Simulation summary

compound & symmetry & case & method & remark & result \\
\hline
HCOOH* dissociation to COOH* + H* on CH₂CHCHCH₂/Ru(0001) with 2.0 CH₂CHCHCH₂ species/nm² & - & periodic surface cell of 1.02 square nanometres & harmonic transition-state theory on RPBE//rev-vdW-DF2 & - & 200 °C forward rate constant, log10(k/s⁻¹) 7.1; 300 °C forward rate constant, log10(k/s⁻¹) 8.0; 400 °C forward rate constant, log10(k/s⁻¹) 8.7; log10 of the site-normalized backward rate constant in s⁻¹ at unit coverages, 300 °C 1.1 \\
gaseous Si(OH)2(OEt)2 & - & name: diethoxydihydroxysilane & binary-encounter-Bethe (BEB) theory on G0W0 levels//ωB97X-D3(BJ) & this method missed its lab check & total electron ionization (EI) cross-section maximum 21.5 Å² \\
monoclinic HfO₂ & P2₁/c, no. 14 & vacancy-Sc pair (V_O–Sc_Hf), minimum-energy configuration at every charge state & r²SCAN & its two charges lie on unlike sites or axes; not checked against measurements & (+/0) CTL above the VBM 3.23 eV; shift per unit pressure of the (+1/0) defect level measured from the valence band edge, ET − EV -1 meV/GPa; rate of change with pressure of EC − ET for the (+1/0) level 7 meV/GPa \\
alpha-MoO₃ & - & Ar in an interstitial position & HSE & - & nearest-neighbour Ar–O distance, charge state +2 2.39 Å; nearest-neighbour Ar–O distance, charge state 0 2.56 Å; nearest-neighbour Ar–O distance, charge state -1 2.60 Å \\